HSE06 hybrid DFT run on SrCaAl4O8 [Imm2], F substituting for O (site 1 of 3), 1 in 24 (remark: doubtful: it includes the strain energy of another functional's geometry) finished: substitutional energy = 2.70 eV
HSE06 hybrid DFT run on (100) GePt₈ surface [No. 139], 16.5 Å slab finished: calculated VBM–CBM gap = 0.00 eV
DFT (PBEsol) run on Mg3Sc4Hf [P4/mmm], (110) surface, 9.1 Å film finished: work function φ = 3.46 eV
PET-MAD-S 1.6+D3(BJ) (machine-learned potential) run on As₆Mg₄NbSb [No. 8] finished: Hill-averaged shear modulus G_H = 13.08 GPa, VRH-averaged elastic modulus E = 36.20 GPa, maximum zone-centre phonon frequency ω_max of the modelled cell = 304.6 cm⁻¹, Poisson's ratio ν_H in the Hill approximation = 0.384, longitudinal sound velocity v_l (polycrystalline) = 4.184 km s⁻¹, v_t (polycrystal) = 1.819 km s⁻¹
r2SCAN+D3(BJ)+SOC run on Ag2GeS3 [Cmc21], Bi substituting for Ge, 1 in 6 (remark: doubtful: it includes the strain energy of another functional's geometry) finished: substitutional energy = 1.39 eV
optB86b-vdW run on La2Ta4SiGe3C2 [I4mm] finished: density of states within about 0.4 eV of the Fermi energy = 0.546 states/eV per atom
PBEsol+DMFT run on β1-Cu3Al [Fm-3m], Cr substituting for Al, 1 in 8 finished: max. long-lived d moment (PM state) = 4.085 Bohr magnetons, instantaneous d-shell moment (maximum over sites) = 4.205 Bohr magnetons
HSE06 hybrid DFT run on AsLaPdRhSb, film with its surfaces parallel to the (100) planes, approximately 9 Å thick, indexed in the ordered unit cell, with Cu on the outermost Rh sites finished: density of states within about 0.2 eV of the Fermi energy = 0.300 states/eV per atom
r2SCAN meta-GGA run on Lu₂O₅Si [No. 14], point defect Li_Si, substituted fraction x = 1/4 finished: total spin moment m_s of the cell = 3 Bohr magnetons, maximum site-projected spin moment = 0.716 Bohr magnetons
HISS run on SSeSn [No. 15], free-standing 2D crystal, N = 2 layers finished: electron affinity χ = 5.08 eV
DFT (PBEsol) run on (110) BiC₄Y₈ surface [No. 12], 3.5 Å slab finished: density of states within about 0.2 eV of the Fermi energy = 0.840 states/eV per atom
DFT-LDA run on CoGaSc₂ [No. 225] (remark: not the ground state; doubtful) finished: maximum site-projected spin moment = 0.000 Bohr magnetons
r2SCAN+D3(BJ)-ATM run on (110) RuV₅W₄ surface [No. 123], 8.6 Å slab finished: work function φ = 4.81 eV
DFT (PBEsol) run on (010) B₄Nb₂Sc surface [No. 71], 8.4 Å slab finished: density of states within about 0.2 eV of the Fermi energy = 0.643 states/eV per atom
r2SCAN meta-GGA run on (110) MoNbTiZn surface [No. 99], 6.9 Å slab finished: surface energy = 2.23 J m⁻²
LDA (VWN) run on Nb2MoVS8 [P-6m2], Sb substituting for S (site 1 of 4), 12.5% Sb finished: density of states within about 0.4 eV of the Fermi energy = 0.476 states/eV per atom, DOS spin polarization near E_F = -3.15 %, total spin moment m_s of the cell = 0.522 Bohr magnetons, maximum site-projected spin moment = 0.448 Bohr magnetons
DFT (PBEsol) run on AuNiPdTi, film with its surfaces parallel to the (100) planes, roughly 8 angstroms thick finished: density of states within about 0.2 eV of the Fermi energy = 0.933 states/eV per atom
MS-PBEl run on L10 VIr [P4/mmm], (101) surface, 17.4 Å film (remark: doubtful: it includes the strain energy of another functional's geometry) finished: surface energy = 2.42 J m⁻²
r2SCAN+SOC run on (112̄0) BaInPtZn surface [No. 160], 6.7 Å slab finished: density of states within about 0.2 eV of the Fermi energy = 0.438 states/eV per atom
r2SCAN meta-GGA run on (101̄0) Pt₂Sc₃ surface [No. 164], 7.9 Å slab finished: work function φ = 3.86 eV
vdW-DF2 run on PdS₂V [No. 187], neutral point defect Va_Pd, simulation box of 36 atoms finished: density of states within about 0.4 eV of the Fermi energy = 0.675 states/eV per atom
HISS+SOC run on (001) Ag₂GeS₄Sr surface [No. 23], 7.6 Å slab finished: electron affinity χ = 3.26 eV
r2SCAN+SOC run on Ca3Pt4Ga2 [C2/m] (remark: doubtful) finished: density of states within about 0.2 eV of the Fermi energy = 0.432 states/eV per atom
r2SCAN+D3(BJ)+SOC run on AgAl₇ [No. 123], neutral point defect Alᵢ, 32-atom cell, Al-rich growth conditions (remark: doubtful) finished: formation energy E_f = 2.66 eV